Computed values

Formula; Space group; Case; Functional; Remark; Result
ThTe2I2; C2/m; -; r²SCAN+rVV10; -; "ρ 6.14 g/cm^3; decomposition energy (negative if stable) -10 meV atom⁻¹; crystal binding energy relative to isolated atoms 4.02 eV atom⁻¹"
Bi4As2S3; P-3m1; -; r²SCAN+rVV10; -; cell volume per atom 27 Å3/atom
YRuO4; P2/c; -; r²SCAN+rVV10; -; formation energy -2.3 eV atom⁻¹
Rh5V3O16; Cmmm; double counting: following, bands: pbesol, kelvin: 600; PBEsol+DMFT at 600 K; with its metals' d counts shifted unequally; Z_DMFT 0.83
Na9Li4Fe3Zr3Ti5O27; P1; -; DFT (r2SCAN); -; formation energy -2.6 eV atom⁻¹
Sr3Tm2Si5; Immm; -; DFT (r2SCAN); -; formation energy -0.5 eV atom⁻¹
Hf2Nb2Fe7Rh; R3m; u: 6.3, double counting: fixed, bands: r2scan, kelvin: 600; r²SCAN+DMFT at 600 K with U = 6.3 eV and a fixed double counting; -; magnetic-ion character at the poorer band edge in DMFT, set to 0 if gapless or if a wide band determines the gap 0.00 %
Mn4OF6; P42/nmc; -; hybrid DFT (HSE06); -; calculated electronic band gap 4.0 eV